- amorphous Al₂O₃ with 7.2 F atoms/nm², As atom (bonded to 3 H, and to Al of the surface) of intact adsorbed AsH3, coverage 0.90 per nm²: PBEsol ΔSCF on r2SCAN+rVV10 geometries (remark: its lab check passed, but had no case like this; one small patch, and a learned potential made the glass; the surface is metastable, as it has a lower form; its calibration, in a metal, may not carry over) As 3d5/2 BE (vs. E_vac of the adsorbate-free surface, one-point calibration to experiment) 49.97 eV